1. InSn5, (010) slab, about 14 Å thick ({110} on the underlying tetragonal axes), with Pb for the outermost Sn: r2SCAN meta-GGA electron work function 3.67 eV
2. Ta2RuAl3 (space group P63/mmc), (10-10) surface, 4.4 Å film: optB88-vdW electron work function 3.79 eV
3. Ni4AgAl5 (space group P4/mmm), (1 1 0)-oriented surface, 4.1 Å film: DFT-LDA electron work function 4.82 eV
4. CrCo4 (space group I4/m), (110) surface, 3.9 Å film: r2SCAN meta-GGA (remark: doubtful) electron work function 4.66 eV
5. WRh2Cu (space group I4/mmm), (1 0 0)-oriented surface, 7.7 Å film: r²SCAN+SOC electron work function 4.86 eV
6. bcc Fe (space group Im-3m), (1 1 0)-oriented surface, 5.9 Å film: DFT-LDA electron work function 5.28 eV; vs measured: work function 5 eV (single crystal, (110) face)
7. NbIr, (101) slab, about 9 Å thick, with Ta for the outermost Nb: HSE06 hybrid DFT electron work function 4.79 eV
8. Pt2AuSn4, (0001) slab, about 9 Å thick (on the ordered crystal's own axes), with Al for the outermost Sn: MVS electron work function 4.54 eV
9. Y2ZnIn (space group P4/mmm), (1 1 0)-oriented surface, 7.6 Å film: r²SCAN+SOC electron work function 3.72 eV
10. In2Te, (100) slab, about 9 Å thick, with Tl for the outermost In: DFT-LDA electron work function 3.86 eV
11. UCuGa (space group P63/mmc), (10-10)-oriented surface, 7.9 Å film: GGA-PBEsol electron work function 4.58 eV
12. Y3Ni2CuAl3 (space group P-62m), (10-10) surface, 18.1 Å film: vdW-DF3-opt2 electron work function 3.31 eV
13. Ni2CuAl3 (space group P4/mmm), (1 1 0)-oriented surface, 6.1 Å film: HSE06 hybrid DFT electron work function 4.76 eV
14. NbZnGa (space group P4/nmm), (1 0 0)-oriented surface, 9.2 Å film: r²SCAN+SOC electron work function 4.42 eV
15. Nb4VC5 (space group C2/m), (1 1 0)-oriented surface, 11.8 Å film: HSE06 hybrid DFT electron work function 3.52 eV
16. Sc2W2C3 (space group C2/m), (0 0 1)-oriented surface, 15.5 Å film: r²SCAN+SOC electron work function 4.37 eV